Calculated properties

[PBE0@PBE] Al2S3 [Cc], -4.5% biaxial strain in the (001) plane: calculated minimum direct energy gap = 4.576 eV; vs observed: unstrained Al2S3 (P61): band gap = 4.1 eV
[DFT-PBEsol] VTaLi₂O₆ [R-3, No. 148], in the Li₂TaPO₆ lattice: calculated minimum direct energy gap = 1.505 eV